DFT results

amorphous Al86Hf14 oxide / r²SCAN (remark: a learned potential made the glass) / static relative permittivity εr: 9.921
a-Hf–Al–Zr–O (12 at.% Hf, 11.6 at.% Al, 11.6 at.% Zr and 64.7 at.% O) / r²SCAN (remark: a learned potential made the glass) / static relative permittivity εr: 16.578
a-Si–Al–O–N (26.4 at.% Si, 11.8 at.% Al, 44.5 at.% O and 17.3 at.% N) / r²SCAN (remark: a learned potential made the glass) / static relative permittivity εr: 6.247
a-Ga22In13.3Sn3.9O60.8 / r²SCAN (remark: a learned potential made the glass) / static relative permittivity εr: 14.177
amorphous Al52B20Si16Zr12 oxide / r²SCAN (remark: a learned potential made the glass) / static relative permittivity εr: 7.969
a-Sn–Al–In–O (21.1 at.% Sn, 9.7 at.% Al, 5 at.% In and 64.2 at.% O) / r²SCAN (remark: a learned potential made the glass) / static relative permittivity εr: 12.699
a-Ga–Zn–O (32.6 at.% Ga, 9.2 at.% Zn and 58.2 at.% O) / r²SCAN (remark: a learned potential made the glass) / static relative permittivity εr: 12.032
a-Si–La–Sr–O (23.5 at.% Si, 10.3 at.% La, 1.8 at.% Sr and 64.3 at.% O) / r²SCAN (remark: a learned potential made the glass) / static relative permittivity εr: 10.303
a-HfGeO$_{x}$ (Hf:Ge = 92:8) / r²SCAN (remark: a learned potential made the glass) / static relative permittivity εr: 18.167
amorphous Ta58Ti35Nb7 oxide / r²SCAN (remark: a learned potential made the glass) / static relative permittivity εr: 23.201
amorphous Ta60Si40 oxide / r²SCAN (remark: a learned potential made the glass) / static relative permittivity εr: 10.538
a-Hf–Al–Y–O (21.1 at.% Hf, 10.4 at.% Al, 4.3 at.% Y and 64.2 at.% O) / r²SCAN (remark: a learned potential made the glass) / static relative permittivity εr: 16.795
a-Hf–Ti–O (20.7 at.% Hf, 12.7 at.% Ti and 66.7 at.% O) / r²SCAN (remark: a learned potential made the glass) / static relative permittivity εr: 21.155
a-Si–La–O (25.2 at.% Si, 9.8 at.% La and 65 at.% O) / r²SCAN (remark: a learned potential made the glass) / static relative permittivity εr: 9.149
a-GeTeSe (atomic ratio Ge:Te:Se = 24:21:55) / r2SCAN+rVV10 (remark: a learned potential made the glass) / total static dielectric constant: 11.2
a-GeSiTe (atomic ratio Ge:Si:Te = 10:28:62) / r²SCAN (remark: a learned potential made the glass) / static relative permittivity εr: 13.113